Computed values

crystal; space group; case; experimental value; method; remark; result
cubic perovskite BaNbO3; -; -; -; PBEsol; -; "density of states within about 0.2 eV of the Fermi level 0.243 states/eV per atom; shear modulus (Hill average) 99.95 GPa; Young's modulus (Hill average) 254.5 GPa; elastic constant C11 361.7 GPa; elastic constant C12 99.47 GPa; elastic constant C44 83.26 GPa"
LN-type ZnSnO3; -; (11-20) plane strained biaxially by +1.5%; unstrained ZnSnO3 (R3c): band gap 3.4 eV; PBEsol+D3(BJ); -; calculated smallest direct gap 1.181 eV
C6H8Cl6Cu2N4; P-1; -2.4% biaxial strain in the (001) plane; -; r2SCAN+D3(BJ); not the ground state; net moment 0.08 μB per atom
TiZrTaSe6; P3m1; (0001) plane strained biaxially by +3%; -; r2SCAN+rVV10; -; "lattice constant a 3.718 Å; lattice constant c 18.20 Å; density 6.050 g/cm³; mean distance to the nearest neighbour 2.635 Å; shortest distance from Ta to its first shell of neighbours 2.638 Å; longest distance from Ta to its first shell of neighbours 2.639 Å"
PtMo2Se2Te4; P-6m2; -; -; HSE06; -; density of states within about 0.2 eV of the Fermi level 0.248 states/eV per atom
Ga2Zn2O5; P-3m1; -; -; HSE06; -; calculated smallest direct gap 3.410 eV
AgSO4; I-4; -; -; PBEsol; -; energy of formation -0.98 eV per atom
Nb2Ru; I4/mmm; -; -; PBEsol; -; "density of states within about 0.2 eV of the Fermi level 0.914 states/eV per atom; mean Fermi velocity 4.020 10⁵ m/s"
Tl3SbBr6; Fm-3m; -; -; WC; -; volume 37.4 Å³ per atom
LaY2Co4Pb2; C2/m; -; -; PBEsol+DMFT; -; "largest lasting moment of a d shell in the paramagnet 0.535 μB; largest instantaneous moment of a d shell 1.505 μB; mass enhancement of the quasiparticles 1.717"
Hf3Fe; Pm-3n; -; -; PET-OMat-S (machine-learned potential); not the ground state; volume 18.9 Å³ per atom
Ga2AlSbSe3; Cm; -; -; HSE06; -; calculated band gap 0.83 eV
Pt2Ni3; I4/mmm; -; -; EAM (force field); -; volume 12.1 Å³ per atom
Pt4CoAl5; P4/mmm; [001], [100] shear strain component = +1.5%; -; LDA; -; density of states within about 0.2 eV of the Fermi level 0.430 states/eV per atom
Ti3SiC; Pm-3m; -; -; PBEsol; -; density of states within about 0.2 eV of the Fermi level 0.937 states/eV per atom
BaCuMnTe3; P21/m; -; -; SOGGA; -; "density of states within about 0.4 eV of the Fermi level 0.451 states/eV per atom; spin polarisation near the Fermi level 65.00 %; largest spin moment on one atom 3.744 μB"
Au3BiS4; C2/m; -; -; r2SCAN; -; volume 21.7 Å³ per atom
halite (NaCl); -; ε_biax = +2.25% in the (110) plane, all other strains zero; -; PBEsol; -; mean electron mass 0.39 electron masses
RbK4CuSb2; R-3m; -; -; r2SCAN; -; volume 36.5 Å³ per atom
Li2PtCl6; Fm-3m; -; -; r2SCAN; -; mean electron mass 0.57 electron masses
Co4Ni5In; P4/mmm; -; -; MACE-MPA-0 (machine-learned potential); -; "shear modulus (Hill average) 77.93 GPa; Young's modulus (Hill average) 204.0 GPa; elastic constant C11 286.6 GPa; elastic constant C12 86.25 GPa; elastic constant C13 156.9 GPa; elastic constant C33 226.9 GPa"
SiCl2F3I; Cmce; at p = 2 GPa; -; r2SCAN+D4+SOC; -; mean electron mass 1.53 electron masses
XeC2O4F2; C2/m; (100) plane strained biaxially by -1.5%; -; LDA; -; calculated smallest direct gap 3.014 eV
Ru2NiSn; P4/mmm; -; -; r2SCAN; -; energy of formation 0.12 eV per atom